First-principles data

bare Pt(111), surface Pt atom (bonded to 9 Pt, and to Ru of the adsorbate; level with the adsorbate-free surface's top heavy atom; one of 2 alike) beside the adsorbed product of the step RuCp2 → Ru(C5H5)* + C5H5*, coverage 0.94 per nm²; PBEsol ΔSCF on r²SCAN+rVV10 geometries (remark: its lab check passed, but had no case like this; the program warned about the relaxation's electronic state; the product may have lower forms); core-level Pt 4f7/2 binding energy (from the Fermi level, calibrated to one measured line) 71.29 eV; core-level Pt 4f7/2 binding-energy shift (relative to the substrate's own line) 0.23 eV